Calculations on KCuTe [P63/mmc] with DD-r2SCANH with spin-orbit coupling yield a calculated band gap of 1.8 eV.
With HSE, we obtain for BaPbZr2O6 [P4/mmm, #123] a calculated band gap of 4.6 eV.
With r²SCAN, we obtain for Ca2Y2Fe3O9 [P1, #1] a calculated band gap of 0.6 eV.
With G0W0 with spin-orbit coupling, we obtain for witherite (BaCO3) [Pnma] a calculated band gap of 7.8 eV.
Calculations on TlPbF3 [P4/nmm] with r2SCAN+rVV10 yield a calculated band gap of 3.1 eV.
With HSE, we obtain for Bi2AlI5 [C2/m, #12] a calculated band gap of 1.6 eV.
Calculations on KAgF4 [P4/mmm, #123] with GGA-PBE yield a calculated band gap of 1.5 eV.
With GGA-PBE, we obtain for Ni3Zn2Al [P4/mmm] a calculated band gap of 0.0 eV.
With HSE, we obtain for ReAlSi [I4mm, #107] a calculated band gap of 0.8 eV.
Calculations on CsCaAlF6 [F-43m, #216] with HSE yield a calculated band gap of 9.5 eV.
With r²SCAN, we obtain for NaAgTe [Pnma, #62] a calculated band gap of 0.9 eV.
With GGA-PBE, we obtain for LaAsS [Pnma] a calculated band gap of 0.0 eV.
With HSE, we obtain for BeSiSe3 [I-42d] a calculated band gap of 2.9 eV.
Calculations on Rb3VSe4 [Pnma, #62] with DD-r2SCANH with spin-orbit coupling yield a calculated band gap of 3.0 eV.
With optB86b-vdW, we obtain for In2SiBr6 [Fm-3m, #225] a calculated band gap of 0.9 eV.
Calculations on CaNb2N4 [P2/c, #13] with r2SCAN+rVV10 yield a calculated band gap of 1.5 eV.
With HSE, we obtain for BaSnS2 [P2_1/c, #14] a calculated band gap of 1.7 eV. In experiments on it, the band gap is 2.4 eV (monoclinic).
Calculations on CsKTa2Se6 [Cm, #8] with r2SCAN+rVV10 yield a calculated band gap of 0.0 eV.
Calculations on YBi2O4I [P4/mmm, #123] with HSE yield a calculated band gap of 2.3 eV.
With HSE, we obtain for K3NBr6 [C2/m] a calculated band gap of 3.0 eV.
Calculations on Li6TeS2 [I4/mmm, #139] with HSEsol yield a calculated band gap of 3.0 eV.
With HSE, we obtain for TlVO3 [Pnma] a calculated band gap of 4.0 eV.
With HSE, we obtain for RbAgI2 [Cmcm, #63] a calculated band gap of 3.1 eV.
With HSE, we obtain for Cs3Lu7Se12 [Pnnm, #58] a calculated band gap of 2.2 eV.